{"compound": "outward diffusive transport of C at the mixed Al–Rh termination of RhAl(110)", "system": "1.3 × 10¹⁴ C atoms/cm², migration from the most favorable site 2.15–4.3 Å deep to the most favorable one no deeper than 2.15 Å", "method": "r²SCAN+rVV10 on rescaled rev-vdW-DF2 geometries", "remark": "not checked against measurements; not the effective barrier, as the route passes a lower minimum that would trap the atom", "ETS − EIS without zero-point energy [eV]": 0.84}